Calculated properties

According to r2SCAN+rVV10, t-phase ZrO2 (space group P42/nmc) with 6.25 cation% Si (lattice-matched to the polar phase's (111) plane under +2% biaxial strain, own minimum-energy orientation, cation disorder from a single Zr30Si2O64 SQS) (remark: the tetragonal cell is distorted, and is tetragonal only on average) has a mean Born charge of silicon of 3.80 e, a mean Born charge of zirconium of 5.36 e and a mean Born charge of oxygen of -2.63 e.
At the r2SCAN+rVV10 level, Si-doped monoclinic HfO2 (P21/c, 12.5% of cation sites) with the dopants successively filling adjacent cation planes perpendicular to the a axis of the polar phase (σ = 0, Hf28Si4O64 supercell) shows a mean Born charge of silicon of 4.09 e, a mean Born charge of hafnium of 5.10 e and a mean Born charge of oxygen of -2.49 e.